First-principles data

According to r2SCAN+rVV10, Ge2SiP3 (Cm) has an effective mass of electrons of 0.28 m_0.
At the r2SCAN level, BaCaRuO4 (I4mm) shows an electronic DOS in a window of about ±0.4 eV centered on the Fermi energy of 0.243 states/eV per atom, a spin polarisation of the electronic states near the Fermi level of -75.64 % and a maximum site-projected spin moment of 1.098 μ_B.
At the rSCAN level, SnWO5 (Pm) (remark: doubtful) shows a reciprocal of the direction-averaged inverse hole effective mass of 2.367 m_0.
According to PBEsol, a (010) slab of SnSi5 (Imm2) (5.9 Å film, hydrogen-capped) has an E_vac − E_CBM of 3.30 eV.
At the PBEsol level, Al substituting for Si in sinoite (disilicon dinitride oxide) (1 in 12) shows a calculated max. energy gap near EF of 4.718 eV and a calculated ε(lowest unoccupied) − ε(highest occupied) of 0.000 eV.
According to PET-MAD-S 1.6 (machine-learned potential), a neutral Pt vacancy (11-fold site) in Ti3Pt2Pd3Si8 (Pm) (32-atom cell, from the pure elements) has an E_f of 2.37 eV.
At the PBE level, a neutral Al vacancy in La3Al2GaO9 (P-3m1) (45-atom cell) (remark: doubtful) shows a calculated max. energy gap near EF of 3.121 eV.
At the PBE+D3(BJ) level, a freestanding sheet of rhombohedral bismuth selenide (R-3m) (3 layers) shows a cleaving energy of 0.41 J/m².
According to PBE, a (010) slab of ordered Hf0.5Ti0.5Si2 (Amm2) (5.4 Å film) has a surface energy σ of 2.01 J/m².
According to PBEsol, a neutral Mo-on-W antisite defect in ordered W0.25Mo0.75 (R-3m) (32-atom cell) has an electronic DOS in a window of about ±0.4 eV centered on the Fermi energy of 0.609 states/eV per atom.
According to PBE, a (11-20) slab of TaSiC2 (P3m1) (9.7 Å film) has a vacuum work function of 3.97 eV.
At the PBEsol level, the (10-10) surface of TiPdGe (P-62m) (9.5 Å film) shows a calculated energy gap of 0.00 eV.
At the MACE-MPA-0 (machine-learned potential) level, the (101) surface of Bi2O2Te (I4/mmm) (3.8 Å film) shows a surface energy σ of 0.37 J/m².
At the PBE level, As substituting for Sn in Pt6GaSn (P4/mmm) (1 in 4) shows an energy of substitution of 1.24 eV.
According to PBE, Hf6ZrInN8 (Fm-3m) (remark: doubtful: it includes the strain energy of another functional's geometry) has a formation energy of -1.48 eV per atom.
According to LDA, a (11-20) slab of O3-lithium cobalt oxide (5.7 Å film) has a vacuum work function of 4.25 eV. Experiment gives LiCoO2 (R-3m) a work function of 4.36 eV (p-type).
According to PBE, a (10-10) slab of MoAl5 (P6_322) (12.8 Å film) has a surface energy σ of 1.90 J/m².
According to CHGNet 0.3.0 (machine-learned potential), the (010) surface of TiNbO4 (Cmmm) (3.4 Å film) has a surface energy σ of 0.76 J/m².
According to SevenNet-0 (machine-learned potential), the (11-20) surface of ZnGePAs (R3m) (6.0 Å film) has a surface energy σ of 0.39 J/m².
At the PBEsol+D3(BJ) level, P substituting for O (6-fold site) in Mg2H2O3 (P-3m1) (1 in 12) shows a calculated max. energy gap near EF of 1.557 eV and a calculated ε(lowest unoccupied) − ε(highest occupied) of 0.000 eV.
At the PBE level, a (10-11) slab of BaGe3 (P6_3/mmc) (3.8 Å film) (remark: doubtful: it includes the strain energy of another functional's geometry) shows a surface energy σ of 0.47 J/m².
At the LDA level, a (010) slab of diaspore (HAlO2) (Pnma) (7.1 Å film) shows a calculated smallest direct gap of 3.884 eV.
At the rev-vdW-DF2 level, a freestanding sheet of ordered Sn0.75Ge0.25S2 (P2/m) (2 layers) shows a calculated smallest direct gap of 1.184 eV.
According to PBE, a freestanding sheet of ZrSeS has an E_vac − E_CBM of 5.29 eV.
At the GFN1-xTB (tight binding) level, SbGa2AlP4 (C2) shows a V/N of 21.4 Å³ per atom.
At the LDA level, a (001) film of Ti2Ag (about 12 Å thick, with Zr for the outermost Ti) shows a mean NN distance of 2.808 Å, a vertical distance between the top and bottom atoms of 10.20 Å and a dNN between a substituted site and the rest of the film of 2.967 Å.
According to PBE, Mo substituting for Mn (site 1 of 3) in Mn5O8 (C2/m) (1 in 10) has a total spin moment per cell of 9 μ_B and a maximum site-projected spin moment of 3.612 μ_B.
At the r2SCAN+D3(BJ)-ATM level, a freestanding sheet of ordered In0.5Ga0.5Te (P6_3mc) (3 layers) shows a reciprocal of the direction-averaged inverse hole effective mass of 1.324 m_0.
According to PBE, a (100) slab of ordered Hf0.5Zr0.5O2 (C2/m) (17.7 Å film) (remark: doubtful: the cells may differ in a second way, such as a distortion that only some of them made, so their differences needn't come from the stated change) has an E_vac − E_CBM of 3.05 eV.
At the PBE level, Pb substituting for Sb in Y2Pt2BiSb (R3m) (1 in 4) (remark: doubtful) shows a c-axis length of 23.21 Å.
According to HSE06@PBE, a (010) slab of MgPbS2 (Pmmn) (8.5 Å film) has a calculated energy gap of 1.94 eV.
At the optB88-vdW level, a neutral Ta vacancy in TaWSSe3 (P3m1) (24-atom cell) shows an electronic DOS in a window of about ±0.4 eV centered on the Fermi energy of 0.297 states/eV per atom.